Simulation summary

| compound | space group | case | method | Fermi-level renormalisation factor Z from one-shot GW on PBEsol | band narrowing at EF from PBEsol to G0W0 [%] | G0W0 occupied bandwidth (PBEsol starting point) [eV] |
|---|---|---|---|---|---|---|
| Ba2CdNbO6 | Fm-3m, No. 225 | start: PBEsol | G0W0 from PBEsol | 0.54 | -1 | 5.11 |
| Ca2TiNbO6 | P21/c | start: PBEsol | G0W0 from PBEsol | 0.58 | 9 | 0.52 |